Formula	Space group	Theory	Intensity reflection coefficient at 450 nm [%]	Intensity reflection coefficient at 550 nm [%]	Intensity reflection coefficient at 633 nm [%]	Intensity reflection coefficient at 650 nm [%]
LaYCu2Ge2	P-3m1	r2SCAN meta-GGA	36	43	53	55